Relaxed structures from a DFT study of SiI adsorbed on Si-terminated TaSi2(10-12) precovered with 7.9 Si per nm²

They can include metastable forms and reference structures, such as a clean host or a free molecule. Learned potentials proposed many of the starting structures, and made any amorphous part.

A slab (ISi73Ta27), relaxed in rev-vdW-DF2 with the first 45 atoms held:
101
Lattice="14.3049 0 0 -4.6427 10.6756 0 0 0 25" pbc="T T F"
Si 10.787 1.638 6
Si 6.519 2.264 6.038
Si -0.298 5.197 6
Si 9.74 5.822 6.038
Si 2.923 8.755 6
Si -1.344 9.381 6.038
Si 13.721 0.529 6.488
Si 2.636 4.087 6.488
Si 5.857 7.646 6.488
Ta 8.317 0.564 6.88
Si 4.068 1.101 6.86
Ta 11.538 4.123 6.88
Si 7.289 4.66 6.86
Ta 0.454 7.681 6.88
Si 10.509 8.218 6.86
Ta 0.257 3.004 7.31
Ta 3.478 6.563 7.31
Ta 6.698 10.121 7.31
Ta 1.67 0.107 7.74
Ta 4.891 3.665 7.74
Ta 8.112 7.224 7.74
Si 9.069 3.049 7.759
Si -2.015 6.607 7.759
Si 1.205 10.166 7.759
Si 12.182 1.921 8.132
Si 1.098 5.48 8.132
Si 4.319 9.038 8.132
Si 6.761 2.045 8.581
Si 2.493 2.671 8.62
Si 9.981 5.604 8.581
Si 5.714 6.229 8.62
Si -1.103 9.162 8.581
Si 8.935 9.788 8.62
Si 9.695 0.936 9.069
Si -1.389 4.494 9.069
Si 1.831 8.053 9.069
Si 0.042 1.508 9.442
Si 3.263 5.067 9.442
Si 6.483 8.625 9.442
Ta 4.291 0.971 9.461
Ta 7.512 4.53 9.461
Ta 10.733 8.088 9.461
Ta 10.536 3.411 9.891
Ta -0.548 6.97 9.891
Ta 2.672 10.528 9.891
Si 5.048 3.447 10.299
Ta 0.862 4.06 10.324
Si 8.28 7.021 10.336
Ta 4.084 7.627 10.323
Si -2.814 10.56 10.31
Ta 11.946 0.509 10.351
Si 8.172 2.306 10.703
Si 11.376 5.857 10.709
Si 0.304 9.419 10.695
Si 2.76 2.476 11.157
Si 12.765 3.04 11.216
Si 5.974 6.029 11.154
Si 1.691 6.606 11.179
Si 9.166 9.566 11.183
Si 4.886 10.202 11.198
Si 5.667 1.311 11.637
Si -2.194 8.418 11.65
Si 8.887 4.866 11.678
Ta 3.546 4.975 12.032
Ta 6.679 8.538 12.001
Ta 0.346 1.406 12.06
Si -0.741 5.504 12.105
Si 10.357 1.957 12.197
Si 2.492 9.09 12.171
Ta 3.284 0.265 12.441
Ta 6.489 3.802 12.404
Ta 9.723 7.373 12.526
Ta 0.037 8.048 12.842
Ta 7.871 0.948 12.866
Ta 11.1 4.5 12.888
Si 4.148 7.436 12.943
Si 12.02 0.3 13.026
Si 0.969 3.906 12.956
Si 4.23 2.702 13.246
Si 7.43 6.203 13.245
Si -3.622 9.807 13.183
Si 8.815 3.282 13.734
Si 1.916 6.492 13.711
Si -2.101 6.8 13.674
Si 5.109 10.102 13.732
Si 0.976 10.393 13.673
Si -1.25 3.133 13.795
Si 5.022 5.284 14.247
Si 7.976 8.472 14.192
Si 1.872 1.843 14.337
Si 13.816 1.06 14.644
Si 6.541 2.288 14.727
Si 2.66 4.347 14.728
Si 5.655 7.928 14.75
Si -1.228 9.31 14.754
Si 10.293 6.011 14.958
Si 3.997 0.946 15.176
Si 7.144 4.603 15.174
Si -3.448 8.337 15.174
Si 9.027 9.706 15.857
I 8.131 9.824 18.151

A slab (ISi73Ta27), relaxed in rev-vdW-DF2 with the first 45 atoms held:
101
Lattice="14.3049 0 0 -4.6427 10.6756 0 0 0 25" pbc="T T F"
Si 10.787 1.638 6
Si 6.519 2.264 6.038
Si -0.298 5.197 6
Si 9.74 5.822 6.038
Si 2.923 8.755 6
Si -1.344 9.381 6.038
Si 13.721 0.529 6.488
Si 2.636 4.087 6.488
Si 5.857 7.646 6.488
Ta 8.317 0.564 6.88
Si 4.068 1.101 6.86
Ta 11.538 4.123 6.88
Si 7.289 4.66 6.86
Ta 0.454 7.681 6.88
Si 10.509 8.218 6.86
Ta 0.257 3.004 7.31
Ta 3.478 6.563 7.31
Ta 6.698 10.121 7.31
Ta 1.67 0.107 7.74
Ta 4.891 3.665 7.74
Ta 8.112 7.224 7.74
Si 9.069 3.049 7.759
Si -2.015 6.607 7.759
Si 1.205 10.166 7.759
Si 12.182 1.921 8.132
Si 1.098 5.48 8.132
Si 4.319 9.038 8.132
Si 6.761 2.045 8.581
Si 2.493 2.671 8.62
Si 9.981 5.604 8.581
Si 5.714 6.229 8.62
Si -1.103 9.162 8.581
Si 8.935 9.788 8.62
Si 9.695 0.936 9.069
Si -1.389 4.494 9.069
Si 1.831 8.053 9.069
Si 0.042 1.508 9.442
Si 3.263 5.067 9.442
Si 6.483 8.625 9.442
Ta 4.291 0.971 9.461
Ta 7.512 4.53 9.461
Ta 10.733 8.088 9.461
Ta 10.536 3.411 9.891
Ta -0.548 6.97 9.891
Ta 2.672 10.528 9.891
Ta 11.943 0.505 10.319
Si 5.053 3.45 10.298
Ta 0.862 4.073 10.314
Si 8.278 7.013 10.324
Ta 4.089 7.624 10.326
Si -2.821 10.566 10.321
Si 8.164 2.3 10.7
Si 11.384 5.86 10.702
Si 0.296 9.424 10.704
Si 2.744 2.487 11.163
Si 12.79 3.026 11.193
Si 5.991 6.038 11.162
Si 1.687 6.612 11.183
Si 9.194 9.593 11.205
Si 4.892 10.172 11.196
Si 5.661 1.298 11.636
Si -2.192 8.429 11.648
Si 8.897 4.864 11.676
Ta 3.572 4.997 12.023
Ta 6.724 8.526 12.027
Ta 0.346 1.423 12.123
Si -0.753 5.494 12.138
Si 10.312 1.98 12.159
Si 2.468 9.076 12.156
Ta 6.519 3.804 12.401
Ta 3.254 0.283 12.459
Ta 9.73 7.344 12.466
Ta 11.152 4.45 12.844
Si 11.875 0.353 12.95
Ta 7.854 0.937 12.869
Si 1.018 3.965 12.906
Ta 0.021 8.036 12.854
Si 4.168 7.465 12.964
Si 4.276 2.719 13.181
Si 7.45 6.237 13.253
Si -3.627 9.778 13.314
Si 8.832 3.269 13.726
Si 1.914 6.522 13.725
Si -2.198 6.843 13.701
Si 5.101 10.059 13.75
Si 0.967 10.38 13.688
Si -1.132 3.186 13.851
Si 5.062 5.319 14.252
Si 8.232 8.642 14.295
Si 13.584 0.291 14.507
Si 1.963 2.053 14.451
Si 6.412 2.246 14.708
Si 2.723 4.438 14.691
Si 5.834 7.926 14.742
Si -1.179 9.427 14.773
Si 10.275 5.745 14.868
Si 4.059 1.077 15.205
Si 7.163 4.531 15.159
Si 10.436 8.082 15.235
Si -0.05 2.139 15.688
I -0.333 2.439 18.124

A slab (ISi73Ta27), relaxed in rev-vdW-DF2 with the first 45 atoms held:
101
Lattice="14.3049 0 0 -4.6427 10.6756 0 0 0 25" pbc="T T F"
Si 10.787 1.638 6
Si 6.519 2.264 6.038
Si -0.298 5.197 6
Si 9.74 5.822 6.038
Si 2.923 8.755 6
Si -1.344 9.381 6.038
Si 13.721 0.529 6.488
Si 2.636 4.087 6.488
Si 5.857 7.646 6.488
Ta 8.317 0.564 6.88
Si 4.068 1.101 6.86
Ta 11.538 4.123 6.88
Si 7.289 4.66 6.86
Ta 0.454 7.681 6.88
Si 10.509 8.218 6.86
Ta 0.257 3.004 7.31
Ta 3.478 6.563 7.31
Ta 6.698 10.121 7.31
Ta 1.67 0.107 7.74
Ta 4.891 3.665 7.74
Ta 8.112 7.224 7.74
Si 9.069 3.049 7.759
Si -2.015 6.607 7.759
Si 1.205 10.166 7.759
Si 12.182 1.921 8.132
Si 1.098 5.48 8.132
Si 4.319 9.038 8.132
Si 6.761 2.045 8.581
Si 2.493 2.671 8.62
Si 9.981 5.604 8.581
Si 5.714 6.229 8.62
Si -1.103 9.162 8.581
Si 8.935 9.788 8.62
Si 9.695 0.936 9.069
Si -1.389 4.494 9.069
Si 1.831 8.053 9.069
Si 0.042 1.508 9.442
Si 3.263 5.067 9.442
Si 6.483 8.625 9.442
Ta 4.291 0.971 9.461
Ta 7.512 4.53 9.461
Ta 10.733 8.088 9.461
Ta 10.536 3.411 9.891
Ta -0.548 6.97 9.891
Ta 2.672 10.528 9.891
Ta 11.946 0.515 10.34
Si 5.051 3.445 10.307
Ta 0.857 4.064 10.306
Si 8.276 7.01 10.326
Ta 4.083 7.628 10.314
Si -2.815 10.571 10.309
Si 8.173 2.298 10.716
Si 11.378 5.858 10.704
Si 0.304 9.419 10.687
Si 2.75 2.48 11.15
Si 5.957 6.032 11.139
Si 12.768 3.035 11.197
Si 1.685 6.603 11.168
Si 9.171 9.582 11.196
Si 4.904 10.168 11.186
Si 5.663 1.307 11.65
Si -2.186 8.454 11.625
Si 8.882 4.852 11.701
Ta 3.531 4.973 12.016
Ta 0.343 1.426 12.062
Si -0.734 5.504 12.137
Ta 6.724 8.539 12.071
Si 10.353 1.966 12.204
Si 2.472 9.092 12.151
Ta 3.281 0.263 12.441
Ta 6.485 3.823 12.437
Ta 9.756 7.358 12.457
Ta 0.04 8.031 12.823
Ta 7.87 0.932 12.878
Si 0.951 3.923 12.929
Ta 11.108 4.508 12.893
Si 4.091 7.45 12.933
Si 12.047 0.341 13.012
Si 4.198 2.707 13.244
Si 7.363 6.28 13.191
Si -3.654 9.841 13.225
Si -2.17 6.874 13.635
Si 13.016 2.959 13.74
Si 1.882 6.462 13.7
Si 5.135 10.076 13.712
Si 0.957 10.349 13.68
Si 8.808 3.274 13.778
Si 4.963 5.319 14.245
Si 1.859 1.819 14.331
Si 8.271 8.514 14.415
Si 13.706 0.834 14.74
Si 6.356 2.101 14.722
Si 2.654 4.324 14.707
Si 5.714 7.842 14.652
Si -1.292 9.283 14.711
Si 10.266 5.931 14.881
Si 3.958 0.886 15.185
Si 7.005 4.34 15.151
Si -3.634 8.359 15.158
Si 8.074 6.422 15.729
I 7.668 6.823 18.158

A slab (ISi73Ta27), relaxed in rev-vdW-DF2 with the first 45 atoms held:
101
Lattice="14.3049 0 0 -4.6427 10.6756 0 0 0 25" pbc="T T F"
Si 10.787 1.638 6
Si 6.519 2.264 6.038
Si -0.298 5.197 6
Si 9.74 5.822 6.038
Si 2.923 8.755 6
Si -1.344 9.381 6.038
Si 13.721 0.529 6.488
Si 2.636 4.087 6.488
Si 5.857 7.646 6.488
Ta 8.317 0.564 6.88
Si 4.068 1.101 6.86
Ta 11.538 4.123 6.88
Si 7.289 4.66 6.86
Ta 0.454 7.681 6.88
Si 10.509 8.218 6.86
Ta 0.257 3.004 7.31
Ta 3.478 6.563 7.31
Ta 6.698 10.121 7.31
Ta 1.67 0.107 7.74
Ta 4.891 3.665 7.74
Ta 8.112 7.224 7.74
Si 9.069 3.049 7.759
Si -2.015 6.607 7.759
Si 1.205 10.166 7.759
Si 12.182 1.921 8.132
Si 1.098 5.48 8.132
Si 4.319 9.038 8.132
Si 6.761 2.045 8.581
Si 2.493 2.671 8.62
Si 9.981 5.604 8.581
Si 5.714 6.229 8.62
Si -1.103 9.162 8.581
Si 8.935 9.788 8.62
Si 9.695 0.936 9.069
Si -1.389 4.494 9.069
Si 1.831 8.053 9.069
Si 0.042 1.508 9.442
Si 3.263 5.067 9.442
Si 6.483 8.625 9.442
Ta 4.291 0.971 9.461
Ta 7.512 4.53 9.461
Ta 10.733 8.088 9.461
Ta 10.536 3.411 9.891
Ta -0.548 6.97 9.891
Ta 2.672 10.528 9.891
Ta 11.947 0.502 10.314
Si 5.05 3.45 10.318
Ta 0.866 4.057 10.343
Si 8.273 7.009 10.304
Ta 4.082 7.619 10.312
Si -2.8 10.581 10.337
Si 8.158 2.305 10.686
Si 11.388 5.857 10.697
Si 0.284 9.424 10.701
Si 2.747 2.456 11.206
Si 12.761 3.055 11.186
Si 5.975 6.033 11.152
Si 1.685 6.596 11.193
Si 9.198 9.589 11.175
Si 4.909 10.167 11.167
Si 8.874 4.879 11.637
Si 5.657 1.334 11.677
Si -2.202 8.453 11.669
Ta 0.28 1.412 12.015
Ta 3.557 4.971 12.05
Ta 6.749 8.537 12.014
Si 10.343 1.939 12.145
Si -0.702 5.479 12.139
Si 2.479 9.032 12.085
Ta 3.28 0.233 12.519
Ta 6.488 3.834 12.454
Ta 9.703 7.372 12.461
Ta 7.92 0.912 12.818
Ta 11.076 4.451 12.842
Si 12.024 0.321 12.933
Si 4.168 7.452 12.946
Ta 0.019 8.016 12.866
Si 0.958 3.844 13.039
Si 7.432 6.284 13.237
Si 4.234 2.711 13.278
Si -3.661 9.785 13.308
Si -2.279 6.709 13.548
Si 1.213 10.362 13.637
Si 12.988 2.975 13.724
Si 8.841 3.266 13.668
Si 1.942 6.533 13.728
Si 5.131 10.022 13.693
Si 1.57 1.508 14.241
Si 5.039 5.335 14.332
Si 8.177 8.853 14.267
Si 2.611 4.463 14.744
Si 9.725 5.816 14.699
Si 5.847 7.889 14.701
Si 13.569 0.802 14.75
Si 6.897 2.317 14.828
Si -0.583 9.853 14.902
Si 7.253 4.653 15.2
Si 10.313 8.131 15.221
Si 3.674 1.521 15.332
Si -1.383 7.779 15.379
I -0.456 6.371 17.182

A slab (ISi73Ta27), relaxed in rev-vdW-DF2 with the first 45 atoms held:
101
Lattice="14.3049 0 0 -4.6427 10.6756 0 0 0 25" pbc="T T F"
Si 10.787 1.638 6
Si 6.519 2.264 6.038
Si -0.298 5.197 6
Si 9.74 5.822 6.038
Si 2.923 8.755 6
Si -1.344 9.381 6.038
Si 13.721 0.529 6.488
Si 2.636 4.087 6.488
Si 5.857 7.646 6.488
Ta 8.317 0.564 6.88
Si 4.068 1.101 6.86
Ta 11.538 4.123 6.88
Si 7.289 4.66 6.86
Ta 0.454 7.681 6.88
Si 10.509 8.218 6.86
Ta 0.257 3.004 7.31
Ta 3.478 6.563 7.31
Ta 6.698 10.121 7.31
Ta 1.67 0.107 7.74
Ta 4.891 3.665 7.74
Ta 8.112 7.224 7.74
Si 9.069 3.049 7.759
Si -2.015 6.607 7.759
Si 1.205 10.166 7.759
Si 12.182 1.921 8.132
Si 1.098 5.48 8.132
Si 4.319 9.038 8.132
Si 6.761 2.045 8.581
Si 2.493 2.671 8.62
Si 9.981 5.604 8.581
Si 5.714 6.229 8.62
Si -1.103 9.162 8.581
Si 8.935 9.788 8.62
Si 9.695 0.936 9.069
Si -1.389 4.494 9.069
Si 1.831 8.053 9.069
Si 0.042 1.508 9.442
Si 3.263 5.067 9.442
Si 6.483 8.625 9.442
Ta 4.291 0.971 9.461
Ta 7.512 4.53 9.461
Ta 10.733 8.088 9.461
Ta 10.536 3.411 9.891
Ta -0.548 6.97 9.891
Ta 2.672 10.528 9.891
Si 5.051 3.445 10.306
Ta 0.857 4.065 10.329
Si 8.278 7.025 10.325
Ta 4.079 7.624 10.316
Si -2.813 10.565 10.311
Ta 11.944 0.497 10.365
Si 8.11 2.304 10.706
Si 11.37 5.842 10.736
Si 0.301 9.411 10.702
Si 2.756 2.474 11.14
Si 12.767 3.033 11.223
Si 5.99 6.053 11.156
Si 1.689 6.587 11.18
Si 9.204 9.582 11.176
Si 4.891 10.173 11.2
Si 5.677 1.306 11.662
Si 8.905 4.882 11.672
Si -2.198 8.42 11.655
Si 10.254 1.879 11.868
Ta 0.348 1.418 12.046
Ta 3.574 4.986 12.047
Ta 6.729 8.561 12.035
Si -0.756 5.5 12.139
Si 2.456 9.074 12.134
Ta 3.295 0.255 12.443
Ta 6.474 3.828 12.441
Ta 9.714 7.376 12.473
Ta 0.031 8.014 12.848
Ta 7.914 0.934 12.924
Ta 11.092 4.369 12.937
Si 4.138 7.458 12.932
Si 12.099 0.328 13.044
Si 0.97 3.91 12.965
Si 4.189 2.715 13.231
Si -3.629 9.839 13.239
Si 7.422 6.302 13.258
Si 1.921 6.468 13.717
Si -2.232 6.811 13.681
Si 4.889 9.754 13.749
Si 0.954 10.355 13.697
Si -1.172 2.992 13.793
Si 8.678 3.439 13.777
Si 10.416 1.838 14.238
Si 1.871 1.8 14.297
Si 5.189 5.428 14.286
Si 8.224 8.805 14.338
Si 6.228 2.163 14.664
Si 2.689 4.312 14.693
Si -1.346 9.263 14.724
Si 13.865 0.857 14.786
Si 5.97 7.849 14.777
Si 10.124 5.906 14.869
Si 3.939 0.863 15.22
Si 10.491 8.271 15.217
Si 7.037 4.301 15.369
I 10.57 1.537 16.755
